Computed values

formula & space group & system & functional & difference in total cell magnetic moment (with minus without one interstitial Mg atom) [μB] \\
\hline
TaLiO2 & P6_3/mmc & Mg_i defect & r2SCAN & 0.00 \\